With r2SCAN, we obtain for Ba3Ge15Si8 in Pm-3n an atomic volume of 22.7 Å^3/atom.
Calculations on WMo2Si6 in C222 with r2SCAN yield a theoretical density of 7.54 g/cc, a decomposition energy ΔEd (compound minus competing phases) of 43 meV/atom, an E_coh of 5.62 eV/atom and a density of states at the Fermi level of 0.01 per eV per atom.
Calculations on LuHf4Ga4As in Pmmn with r2SCAN yield a total magnetic moment per atom of 0.00 μB per atom.
Calculations on IrAu2Zn3 in Amm2 with r2SCAN yield a shear modulus μ of 37 GPa and a Young's modulus of 103 GPa.